{"formula": "(11-20) Sc4SnBiN2 surface", "sg": "P-6m2", "case": "6.6 Å film", "xc": "r²SCAN", "calculated energy band gap [eV]": 0.00}
{"formula": "Cu2HgSnS2Se2", "sg": "C2", "case": "Cl substituting for S, 1 in 8", "xc": "HSE", "substitution energy [eV]": 0.49}
{"formula": "MgZn3Sn2O8", "sg": "C2/m", "xc": "HSEsol", "calculated largest energy gap near the Fermi level [eV]": 2.978, "calculated gap between the highest occupied and lowest unoccupied levels [eV]": 2.978}
{"formula": "In5N3P2", "sg": "R3m", "xc": "GGA-PBEsol", "volume per atom [Å3/atom]": 19.0}